Calculated properties

Formula & Space group & Case & Method & Remark & ²⁷Al quadrupolar coupling constant [MHz] \\
\hline
wurtzite AlN & P63mc & B on Al's site next to C on N's site, charge +2, spin 1/2, about Cs symmetry, nucleus: Al with 4 N at 1.88 to 1.93 Å, 4.97 Å from the atom with the most spin, mean of 2 alike & DD-PBE0 on HSE06 geometries & the sign means little, as η is near 1 & 2.38 \\